DFT results

Ir (Fm-3m), interstitial I, most stable site, I next to 6 Ir / r²SCAN / shortest I-Ir interatomic distance 2.36 Å / distance between the I atom and the closest Ir site of the perfect lattice 1.93 Å